Simulation summary

| Compound | Space group | Functional | Remark | ΔE$_{f}$ [eV per atom] | measured |
|---|---|---|---|---|---|
| trigonal Pt$_{3}$SSe$_{5}$ | P3m1 | optB88-vdW | - | -0.39 | - |
| Eu2Pd2Ge | Fdd2 | PBE+U | - | -0.73 | - |
| orthorhombic ZnGeN$_{2}$ | Pna2$_{1}$ | PET-OMAD-S (machine-learned potential) | - | -0.34 | - |
| HfVTe4 | P2/m | WC | doubtful: it includes the strain energy of another functional's geometry | -0.53 | - |
| Sn2PbSi5 | Cmm2 | r2SCAN | doubtful: it includes the strain energy of another functional's geometry | 0.23 | - |
| Ag2TlVF7 | Imma | PBE+U | - | -2.20 | - |
| fluorite IrO$_{2}$ | Fm$\bar{3}$m | rSCAN | doubtful: it includes the strain energy of another functional's geometry | -0.53 | IrO2 (P42/mnm): formation enthalpy = -241.5 kJ/mol (298 K) |
| rhombohedral Hf$_{5}$Al$_{2}$C$_{3}$ | R$\bar{3}$m | PBE | - | -0.81 | - |
| TiWCo6 | P4/mmm | MACE-MPA-0 (machine-learned potential) | - | -0.19 | - |
| trigonal Al$_{2}$SeS | P3m1 | PET-MAD-S 1.6 (machine-learned potential) | doubtful: it includes the strain energy of another functional's geometry | -0.92 | - |
| hexagonal Sc$_{2}$Nb$_{2}$Al$_{3}$ | P6/mmm | PBE | doubtful: it includes the strain energy of another functional's geometry | -0.39 | - |
| wurtzite-stannite Ag$_{2}$ZnSnS$_{4}$ | - | r2SCAN+D3(BJ)-ATM | - | -0.54 | - |